crystal, symmetry, theory, volume [Å³/atom]
Ge4 V4 Zr3, I4/mmm, DFT (PBEsol), 16.1
Cd1 In1 Li2 Rh1, R3̄m, r2SCAN+rVV10, 16.5